Computed values

| crystal | space group | system | theory | remark | result | measured |
|---|---|---|---|---|---|---|
| Ba4Nb2O9 | P321 | - | DFT (r2SCAN) | - | V/N 17.3 Å^3/atom | - |
| orthorhombic KAsClF3 | Pbca | - | G0W0 with spin-orbit coupling | - | computed band-gap energy 7.97 eV | - |
| cubic Co7Fe9 | Pm-3m | interstitial oxygen atom | DFT (r2SCAN) | - | excess volume of the cell with one added O atom over the pristine cell 10.7 Å³; difference in total cell magnetic moment (with minus without one interstitial O atom) 0.44 μB | - |
| Ni7VO16 | P-3m1 | - | r2SCAN+U+rVV10 | the magnetic order is undecided | largest atom-resolved magnetic moment 0.50 μB; saturation magnetization 0.05 T; absolute value of the spin polarization at E_F 100 %; magnetic energy difference ΔE = E_other − E_FM (lowest-energy other order) 0.0 meV per magnetic atom | - |
| orthorhombic Zr3Ce5O16 | C222 | - | hybrid DFT (HSE06) | - | computed direct band gap 3.65 eV | - |
| tetragonal AgBaTeF | P4/nmm | - | hybrid DFT (HSE06) | - | computed direct band gap 2.52 eV | - |
| orthorhombic CdHgTeS | Pna21 | - | r2SCAN+rVV10 | - | V/N 29.6 Å^3/atom | - |
| monoclinic Nb3InO9 | C2/c | - | DFT (r2SCAN) | - | B_0 20 GPa | - |
| tetragonal Na4OBr2 | I4/mmm | gap: G0W0 | G₀W₀@r2SCAN | - | computed smallest direct gap from G₀W₀, neglecting the electron–hole interaction 4.59 eV | - |
| cubic Hf3Sr24GeO32 | Pm-3m | - | DFT (r2SCAN) | - | rigidity modulus 59 GPa; Young's modulus E 146 GPa | - |
| tetragonal In3Rh4Hf | P4/mmm | (001)-oriented surface, sites: 1 | RPA, on RPBE's structures | - | RPA adsorption energy of O 0.89 eV; adsorption energy of OH in the random phase approximation 0.10 eV; atomic oxygen adsorption energy minus OH adsorption energy within the random-phase approximation (RPA) 0.79 eV | - |
| HfTiO4 | P21212 | - | r2SCAN+rVV10 | - | rigidity modulus 90 GPa; Young's modulus E 239 GPa | - |
| B20 CoSi | P213 | - | DFT (r2SCAN) | - | ΔE_f -0.48 eV/atom | formation enthalpy = -95.9 kJ/mol (298 K) |
| monoclinic RuAsTe | P21/c | - | DD-r2SCANH with spin-orbit coupling | - | computed band-gap energy 1.35 eV | - |
| triclinic Na2PbO2 (sodium plumbite) | P-1 | - | hybrid DFT (HSE06) | - | computed band-gap energy 2.62 eV | - |
| hexagonal InPdSm | P-62m | (11-21)-oriented surface | DFT (r2SCAN) | - | non-dissociative H2S adsorption energy with the r2SCAN functional -0.72 eV | - |
| cubic Y3LaO6 | Ia-3 | (111)-oriented surface | r2SCAN+rVV10 | - | depth of the conduction band minimum below the vacuum level in semilocal DFT 1.31 eV; semi-local DFT ionization potential (IP) 5.78 eV | - |
| monoclinic Zn15CaO16 | Cm | - | B3LYP | - | ΔE_f -1.75 eV/atom | - |
| Co2MnAl | Fm-3m | double counting: fixed, kelvin: 600 | r2SCAN+DMFT at 600 K with a fixed double counting, paramagnetic | - | DMFT spectral gap in the paramagnetic state 0.0 eV; maximum single-axis long-lived local moment of the paramagnetic phase from DMFT 3.18 μB; maximum DMFT instantaneous local moment √⟨m_z²⟩ 3.41 μB | - |
| tetragonal MgLiBN2 | I-4m2 | (100)-oriented surface | DFT (r2SCAN) | - | ionization potential 4.96 eV | - |
| orthorhombic yttrium fluoride | Pnma | lithium atom occupying an yttrium lattice site | r2SCAN, against HSE06's band edges | - | ionisation energy of the defect's deepest level with respect to the closer band edge 3.04 eV; defect emission peak energy 4.51 eV; defect capture barrier E_b (classical) 1.88 eV | - |
| monoclinic InLu23Sr12O48 | Cm | - | DFT (r2SCAN) | - | magnetic moment 0.00 μB per atom | - |
| tetragonal Pd4Se | P-421c | (211)-oriented surface | r2SCAN+rVV10 | - | surface energy 1.51 J/m2 | - |
| M-dysprosium tantalate | - | (010)-oriented surface | DFT (r2SCAN) | 4f levels left out | ionization potential 7.89 eV | - |